Crystal  Space group  Theory  Formation enthalpy [eV per atom]
MgRuGa  Cmcm, no. 63  HSE06 hybrid DFT  -0.36
ZnCuTeF  P4/nmm, no. 129  DFT (PBEsol)  -0.70
stannite Cu₂HgGeS₄  I4̄2m, no. 121  PET-OMat-S (machine-learned potential)  -0.29
TiSi₄C₅  I4̄m2, no. 119  DFT (PBEsol)  -0.17